First-principles data

Zr3Hf2TiGe2Si [Amm2, No. 38] by rMS-RPBEl => density of states within about 0.4 eV of the Fermi level 0.647 states/eV per atom, energy of mixing from Zr3Ti3Ge2Si and Zr3Hf3Ge2Si in the P-62m structure 5.516 meV/atom
Ni3PdSi8 [Pm-3m, No. 221] by DFT (r2SCAN) => density of states within about 0.4 eV of the Fermi level 0.261 states/eV per atom, energy of mixing from NiSi2 and PdSi2 in the Fm-3m structure 17.46 meV/atom
Ta2TiCN2 [Ama2] by DFT (r2SCAN) => density of states within about 0.4 eV of the Fermi level 0.385 states/eV per atom
Ta3Ge2Sn [P3m1, No. 156] by DFT (LDA) => density of states within about 0.4 eV of the Fermi level 0.724 states/eV per atom
B7NSb6 [I-4m2, No. 119] by DFT (r2SCAN) => density of states within about 0.4 eV of the Fermi level 0.058 states/eV per atom
La3YSb2Se2 [Pm, No. 6] by DFT (r2SCAN) => density of states within about 0.4 eV of the Fermi level 0.432 states/eV per atom, highest zone-centre vibration of the computed cell 166.4 cm⁻¹, energy of mixing from La2SbSe and Y2SbSe in the R-3m structure 9.893 meV/atom
HfTa2V3N6 [P-6m2] by OFR2 => density of states within about 0.4 eV of the Fermi level 0.353 states/eV per atom
LaIr2B2N [Fmmm, No. 69] by HISS => density of states within about 0.4 eV of the Fermi level 0.100 states/eV per atom
Zr8LiPdAg2 [I4/mmm, No. 139], +3% shear, axes [100] and [001] by DFT (PBEsol) => density of states within about 0.4 eV of the Fermi level 0.750 states/eV per atom, energy relative to the unstrained cell 3.605 meV/atom, shear stress 1.921 GPa
ZrTiN2 [C2/m] by DFT (r2SCAN) => density of states within about 0.4 eV of the Fermi level 0.389 states/eV per atom, highest zone-centre vibration of the computed cell 535.4 cm⁻¹
Ga4In2N4SbP [Cm, No. 8] by DFT (PBEsol) => density of states within about 0.4 eV of the Fermi level 0.201 states/eV per atom, shear modulus (Hill average) 48.69 GPa, Young's modulus (Hill average) 127.1 GPa, highest zone-centre vibration of the computed cell 654.2 cm⁻¹, Poisson's ratio (Hill average) 0.305, longitudinal speed of sound in a polycrystal 5.278 km/s
MnAu [P4/mmm] by DFT (PBEsol) => density of states within about 0.4 eV of the Fermi level 0.594 states/eV per atom, highest zone-centre vibration of the computed cell 197.6 cm⁻¹, largest spin moment on one atom 3.848 μB; vs experiment: ordered moment = 4.2 μB (body-centred tetragonal, c/a < 1, for Mn)
Sc2CoGa [P4/mmm] by DFT (PBEsol) => density of states within about 0.4 eV of the Fermi level 0.551 states/eV per atom, spin polarisation near the Fermi level 7.80 %, highest zone-centre vibration of the computed cell 278.9 cm⁻¹, largest spin moment on one atom 0.730 μB
Ti4ZrS5Se5 [P3m1, No. 156] by DFT (LDA) => density of states within about 0.4 eV of the Fermi level 0.363 states/eV per atom
LaYBiSe [Cm] by hybrid DFT (HSE06) => density of states within about 0.4 eV of the Fermi level 0.368 states/eV per atom
Si2GeC [C2/m, No. 12] by hybrid DFT (HSE06) => density of states within about 0.4 eV of the Fermi level 0.056 states/eV per atom, energy of mixing from SiGe and SiC in the C2/m structure 125.5 meV/atom